First-principles data

Au2LiSb (P4/mmm) by HSE06 -> electronic density of states near the Fermi level (within about 0.2 eV) 0.303 states/eV per atom, Fermi velocity averaged over the Fermi surface 9.256 10⁵ m/s
MgSc2Fe (P4/mmm, tetragonal), -2% biaxial strain in the (001) plane by PBEsol -> elastic strain energy 6.520 meV/atom, mean in-plane normal stress in the tension-positive convention -2.367 GPa
CrAl12 (Im-3, cubic) by vdW-DF3-opt2 -> computed electronic band gap 0.00 eV
Sr2SiGeH12 (R-3m, rhombohedral), +2.4% biaxial strain in the (0001) plane by HSE06 -> mean atomic volume 10.5 Å³ per atom
tantala (I4/mmm, tetragonal) by PBEsol -> ρ 5.551 g/cm³, mean distance to the closest neighbouring atom 1.909 Å, unit-cell parameter a 5.251 Å, cell parameter along the c axis 9.588 Å, minimum distance from Ta to any other atom 1.887 Å [observed: Ta2O5 (phase not stated): density 8.2 g/cm³ (given as specific gravity)]
Al5GaN5As (P1, triclinic), +2.4% biaxial strain in the (001) plane, other dimensions held by r2SCAN+D3(BJ)-ATM -> mh* (harmonic average over directions) 0.748 m₀, elastic strain energy 16.87 meV/atom, mean in-plane normal stress in the tension-positive convention 8.890 GPa
Ba2BiSbO6 (R-3) by rMS-RPBEl -> ΔEf -1.90 eV atom⁻¹
Mg2Sc2Ti (I4/mmm) by PET-OMAD-S (machine-learned potential) (remark: doubtful: it relaxed to a cell whose proportions differ from the given one's by over 8%) -> mean atomic volume 21.5 Å³ per atom
Na2CaHfTe4 (P2/m, monoclinic), -1% biaxial strain in the (010) plane by r2SCAN+D3(BJ)-ATM -> mean atomic volume 29.5 Å³ per atom
Rb2GeBr2I2 (I4/mmm, tetragonal), -1% biaxial strain in the (001) plane by LAK -> mean atomic volume 39.7 Å³ per atom
GaSc2N3 (Cmcm), +3% biaxial strain in the (100) plane, other dimensions held by r²SCAN (remark: doubtful: two programs disagree under PBEsol) -> elastic strain energy 25.62 meV/atom
hexagonal LiO (P63/mmc) by MACE-MPA-0 (machine-learned potential) -> Hill shear modulus 49.20 GPa, Young's modulus E in the Hill approximation 122.6 GPa, C11 161.4 GPa, C12 57.97 GPa, C13 28.70 GPa, C33 170.3 GPa
Ti3Sn (Pm-3m, cubic) by HSE12 -> computed electronic band gap 0.00 eV
CuNb2Sb3 (P-4m2, tetragonal) by PBEsol (remark: without LO-TO splitting) -> highest phonon wavenumber at q = 0 (without LO–TO splitting) 229 cm-1
Pt2Ge2TeSe (P21, monoclinic), -2% uniaxial strain along [010] by PBEsol (remark: doubtful: the gap is so narrow that the bands may be inverted) -> mh* (harmonic average over directions) 0.231 m₀
Rb2MnBr4 (I4/mmm, tetragonal), on the lattice of Rb2MnCl4 by PBEsol+DMFT -> largest local d moment surviving at long times in the paramagnet 4.783 μ_B, maximum equal-time d-shell moment 4.804 μ_B
MgCu2TiTe4 (I-4) by MS2 -> mean atomic volume 28.0 Å³ per atom
Al2PAs (R-3m, rhombohedral) by PBEsol (remark: without LO-TO splitting) -> highest phonon wavenumber at q = 0 (without LO–TO splitting) 416 cm-1
K2CdSnI6 (R3, rhombohedral) by evGW0@r2SCAN -> computed electronic band gap 2.52 eV
Hf2RuIr (Fm-3m, cubic) by HSE06 -> computed electronic band gap 0.00 eV
Zr2PbP (P63/mmc, hexagonal) by r²SCAN -> unit-cell parameter a 3.716 Å, cell parameter along the c axis 14.62 Å, ρ 7.992 g/cm³, mean distance to the closest neighbouring atom 2.701 Å, shortest Pb–neighbor distance in the first coordination shell 3.108 Å, longest center-to-vertex distance in the Pb coordination polyhedron 3.108 Å
NbRu2 (P63/mmc, hexagonal) by SevenNet-l3i5 (machine-learned potential) (remark: without LO-TO splitting) -> highest phonon wavenumber at q = 0 (without LO–TO splitting) 261 cm-1
Li2LaSbTe3S (Pm, monoclinic) by PBEsol -> computed electronic band gap 0.86 eV
Sr2Pt (R-3m) by PBEsol -> mean atomic volume 36.8 Å³ per atom